Calculated properties

formula & symmetry & case & functional & remark & result \\
\hline
La2MnSn & R3m & - & hybrid DFT (HSE06) & not the ground state & DOS near E$_F$ (about ±0.2 eV) 0.777 states/eV per atom; spin polarization P close to the Fermi level -27.27 %; largest local magnetic moment (spin contribution) 4.442 μ_B \\
Mo$_3$Sn & No. 123 & - & DFT-PBEsol & - & enthalpy of formation 0.26 eV/atom \\
AgNiSn & No. 129 & - & DFT (LDA) & doubtful: it includes the strain energy of another functional's geometry & enthalpy of formation 0.02 eV/atom \\
In$_2$Sb & No. 194 & - & MACE-MPA-0 (machine-learned potential) & - & lowest zone-center optical phonon frequency (negative if imaginary) -27.08 cm-1 \\
Ba5Mg & P-62m & - & DFT (r2SCAN) & - & ρλ figure of merit for c-axis transport 46.93 10⁻¹⁶ Ω m² \\
Mg$_3$RhGa$_2$ & No. 71 & +2% uniaxial strain along [100] & HSEsol & doubtful: it relaxed to a cell whose proportions differ from the given one's by over 8% & cell volume per atom 17.7 Å^3/atom \\
Mg$_5$CdHfO$_8$ & No. 71 & - & DFT-PBEsol & - & isotropic aggregate V$_S$ 3.831 km s⁻¹; θ$_D$^el 567.8 K \\
CdAc$_2$O$_4$ & No. 139 & - & SCAN & - & theoretical minimum direct band gap 3.177 eV \\
ordered Ta$_{0.5}$Nb$_{0.5}$W$_3$ & No. 123 & - & PET-OMat-S (machine-learned potential) & - & enthalpy of formation -0.07 eV/atom \\
TiMoRu$_3$Co$_3$ & No. 99 & - & mBEEF & - & enthalpy of formation -0.08 eV/atom \\
Mn2SnSe4 & Cmmm & - & optB86b-vdW & - & net magnetic moment μ 0.00 μ_B/atom \\
ScTiCu$_4$SiAl & No. 123 & - & LAK & - & DOS near E$_F$ (about ±0.2 eV) 0.337 states/eV per atom \\
RbAgS & No. 187 & - & DFT-PBEsol & - & enthalpy of formation -0.65 eV/atom \\
Ba$_2$AgAuO$_4$ & No. 12 & - & r²SCAN+D4 & doubtful & ⟨ε$_∞$⟩ 6.808; static refractive index n(0) averaged over directions 2.609 \\
CsSiS$_3$ & No. 2 & - & DFT (r2SCAN) & without LO-TO splitting & highest-frequency Γ mode without LO–TO splitting 559 cm-1 \\
BaPtZn & No. 194 & -1% uniaxial strain along [11-20] & DFT-PBEsol & - & cell volume per atom 25.0 Å^3/atom \\
LiNaAlGaS$_4$ & No. 82 & - & hybrid DFT (HSE06) & - & theoretical band gap 4.39 eV \\
K$_2$CaSnO$_4$ & No. 10 & - & DFT-PBEsol & - & bulk elastic modulus 84 GPa \\
Al$_2$Se$_5$ & No. 87 & - & PET-MAD-S 1.6 (machine-learned potential) & - & lowest zone-center optical phonon frequency (negative if imaginary) 101.0 cm-1 \\
Cd$_2$MnS$_3$ & No. 186 & on the lattice of Cd2ZnS3 & PBEsol+DMFT & - & largest long-lived d-shell local moment in the paramagnetic state 4.796 μ_B; maximum equal-time d-shell moment 4.817 μ_B \\
PtAu2Cu9 & P-3m1 & - & optPBE-vdW & - & DOS near E$_F$ (about ±0.4 eV) 0.280 states/eV per atom \\
BaY$_2$O$_2$ & No. 139 & - & HISS & - & cell volume per atom 29.1 Å^3/atom \\
ordered Sn$_{0.125}$Si$_{0.875}$ & No. 146 & +4.5% biaxial strain in the (0001) plane, other dimensions held & DFT (r2SCAN) & - & average nearest-neighbor distance 2.415 Å; d$_{min}$(Si–first shell) 2.352 Å; first-shell Si bond distance (max.) 2.703 Å \\
Bi$_6$WO$_{12}$ & No. 148 & - & MACE-MPA-0 (machine-learned potential) & - & cell volume per atom 15.9 Å^3/atom \\